First-principles data

Calculations on an Al dangling bond (backed by three N) with Mg in place of the Al near the interface of Si3N4 on the polar faces of Al0.25Ga0.75N (0.7 Å into the Al0.25Ga0.75N from interface 1, the metal face, (0001), of Al0.25Ga0.75N against Si3N4) with r2SCAN (remark: one site in one model; not checked against measurements) yield a passivation reaction energy (negative if exothermic) exchanging atoms with hcp Mg and fcc Al (Fermi level at mid-gap of Al0.25Ga0.75N) of 0.57 eV.
Calculations on Ir(100): cyclo[CH(CH3)CH2CH2CH2CH2]* → cyclo[C(CH3)CH2CH2CH2CH2]* + H* with rev-vdW-DF2 (remark: not checked against measurements) yield a reaction energy (each species adsorbed separately) of -0.26 eV.
With HSE06 ΔSCF on r2SCAN+rVV10 geometries, we obtain for a C atom (in a molecule with no bond to the surface; bonded to H, 2 C and Ru; C-C 1.43 to 1.52 Å, C-Ru 2.16 Å; one of 4 alike) of intact adsorbed (benzene)(1,3-cyclohexadiene)ruthenium on α-Al2O3 (0001) (hydroxylated, bridging OH: 15.3 nm⁻²) (at a coverage of 0.73/nm²) (remark: not checked against measurements) a core-level C 1s binding-energy shift (relative to C bonded to H, 2 C and Ru in gaseous Ru(C6H6)(chd), a mean over 4 such atoms) of -1.14 eV.
Calculations on an isolated Pt adatom on monolayer WS2 under 3% biaxial tensile strain with rev-vdW-DF2 (remark: the same calculation in r2SCAN+rVV10 missed its lab check on barriers) yield a hopping diffusion barrier in the easiest direction of 0.648 eV.
Calculations on aqueous-phase hydrolytic Si–Br bond scission facilitated by HF in the SiH2(SiH3)–Br cluster representing a halogen-etched Si surface (3 additional explicit water molecules, 1 M etchant, associative mechanism) with ωB97M-V/C-PCM//B3LYP-D4 (remark: this method missed its lab check; another of the molecules may react from a side branch more easily; rough, as its top isn't a saddle) yield a Gibbs energy barrier at 25 °C (largest rise from the reactants or any minimum reached first) of 35.9 kJ/mol and a log10 of the Eyring rate per bond in s⁻¹ (25 °C, 1 mol/L of etchant) of 6.5.
Calculations on random substitution of copper by platinum in Cu (Fm-3m) (12.0 for every 100 atomic sites of the perfect crystal) with PBEsol yield a shortest distance from Pt to the nearest Pt of 2.60 Å, a shortest distance from Pt to the nearest Cu of 2.50 Å and a shortest distance from Cu to the nearest Cu of 2.45 Å.
With ωB97M-V/SMD//B3LYP-D4, we obtain for Si–Ge bond cleavage in Si(GeH3)(OH)2-GeH3 (a cluster model of SiGe) by HF in aqueous solution (4 additional explicit water molecules, 1 M etchant, associative mechanism) (remark: this method missed its lab check; ωB97M-V's barriers for Ge and SiGe are far above those from measured etch rates) a Gibbs energy barrier at 25 °C (largest rise from the reactants or any minimum reached first) of 52.8 kJ/mol, a log10 of the Eyring rate per bond in s⁻¹ (25 °C, 1 mol/L of etchant) of 3.5 and a log10 of the second-order Eyring rate constant per bond in L mol⁻¹ s⁻¹ (25 °C, dilute limit) of 3.5.
With PBEsol, we obtain for an adsorbed Ni monomer on Ti(0001) stretched biaxially by 1.5% (remark: the same calculation in r2SCAN+rVV10 missed its lab check on metal adatoms; the adatom is metastable, as it's lower once it enters or rearranges the surface) an adsorption energy from the free atom (negative if bound) of -5.581 eV.
With HSE06, we obtain for O interstitial in an amorphous In-Ga mixed oxide (In:Ga = 1:5 by moles of metal) (at a site where it rests at charge 0 as a peroxide ion, with O bonded to Ga at 1.86 Å, Ga at 2.35 Å, and O bonded to Ga at 2.04 Å, Ga at 2.19 Å, In at 2.32 Å) (remark: a learned potential made the glass; not checked against measurements, and a related check on crystals missed; a single hole may be bound too weakly; one site in one model; includes a lasting rearrangement of the glass) a transition level below conduction band (0/-1) of 0.92 eV, a transition level below conduction band (-1/-2) of 1.81 eV, a transition level above valence band (0/-1) of 2.34 eV and a transition level above valence band (-1/-2) of 1.45 eV.
With binary-encounter-Bethe (BEB) theory on G0W0 levels//ωB97X-D3(BJ), we obtain for gaseous Fe(C4H6)(CO)2 (name: (butadiene)dicarbonyliron) (remark: not checked against measurements; a ground state's spin is unsure) a total electron-impact ionization cross section at 50 eV of 18.9 Å², a total electron-impact ionization cross section at 70 eV of 20.5 Å², a total electron-impact ionization cross section at 100 eV of 20.6 Å², a total electron-impact ionization cross section at 200 eV of 17.3 Å², a total electron-impact ionization cross section at 500 eV of 10.7 Å² and a total electron-impact ionization cross section at 1000 eV of 6.68 Å².
With r2SCAN ΔSCF, we obtain for Zr on Hf's site next to interstitial F in monoclinic HfO2 (P21/c) (charge -1, atom: F with 2 Hf at 2.15 to 2.29 Å, 6 O at 2.26 to 2.58 Å and 1 Zr at 2.43 Å, part of the defect) (remark: such values missed their lab check, which had only other elements) a core-level F 1s binding-energy shift (relative to F on O's site at charge +1) of -2.16 eV, an initial-state part of the F 1s shift (relative to F on O's site at charge +1) of -1.97 eV and a final-state (screening) part of the F 1s shift (relative to F on O's site at charge +1) of -0.19 eV.
Calculations on a short-circuited Pt(111)/wurtzite Al0.67Sc0.33N(0001)/Pt(111) capacitor (8 cation planes thick, ordered alloy with zigzag chains of the rarer cation, fcc Pt strained to fit the film, abrupt single-domain model, with Mo in place of the metal of the electrode's first plane at its top interface, at the bottom electrode) with PBEsol on r2SCAN+rVV10 geometries (remark: the same calculation in r2SCAN+rVV10 missed its lab check; an electrode reconstructed; includes any change in the interface's bonding) yield a change in the electron barrier on polarization switching (pointing away from the electrode minus toward it) of -0.45 eV.